DFT results

monoclinic Mg2ZrIn [C2/m, monoclinic]
functional: LDA
electronic DOS in a window of about ±0.4 eV centered on the Fermi energy: 0.488 states/eV per atom

orthorhombic BeCdSeTe [Pmm2, orthorhombic], +1.5% biaxial strain in the (100) plane, other dimensions held
functional: optPBE-vdW
E_strain: 4.008 meV per atom
mean in-plane stress σ_∥ (positive = tensile): 1.711 GPa

orthorhombic Ti2WGe2Si4 [C222, orthorhombic]
functional: PBEsol
E_f: -0.51 eV atom⁻¹

tetragonal Y3Ru2In [P4/mmm, tetragonal]
functional: r2SCAN+SOC
electronic DOS in a window of about ±0.4 eV centered on the Fermi energy: 0.496 states/eV per atom

tetragonal TiPd2Zn [I4/mmm, tetragonal]
functional: PBEsol
E_f: -0.64 eV atom⁻¹

hexagonal GaBNAs [P-6m2, hexagonal], -0.5% biaxial strain in the (0001) plane
functional: rev-vdW-DF2
volume: 16.1 Å³ per atom

tetragonal NaAlGeO4 [I-4, tetragonal]
functional: r2SCAN+rVV10
remark: doubtful
hole conductivity effective mass (directional harmonic mean): 2.993 m₀

tetragonal Cu2InGaS4 [I-4, tetragonal], +3.6% shear strain between [001] and [110]
functional: PET-OMat-S (machine-learned potential)
lowest Γ-point phonon frequency excluding acoustic modes (imaginary reported as negative): 69.90 cm^-1